We ran r2SCAN + harmonic transition-state theory on a C dangling bond (backed by three Si) near the interface of SiO2 on the polar faces of 4H-SiC (0.8 Å into the 4H-SiC from interface 2, the C face, (000-1), of 4H-SiC against SiO2, total charge +1, reaction: among the atoms of C-H + H in a bond of the channel, a step that breaks C-H and Si-H and forms C-H and C-Si) (remark: one path at one site in one model; a more direct path may be much lower; only H's modes are counted; no tunnelling; the same calculation in HSE06 missed its lab check) and found that its k_f,H/k_f,D at 125 °C is 2.8 and its k_f,H/k_f,D at 400 °C is 2.0.